Simulation summary

Q: What does DFT-PBE give for orthorhombic BaSrZr2O6 (space group Cmcm) ((001)-plane biaxial strain: -1.6%)?
A: The energy difference ΔE with respect to the unstrained lattice is 7.044 meV atom⁻¹ and the average in-plane stress (tensile positive) is -4.699 GPa.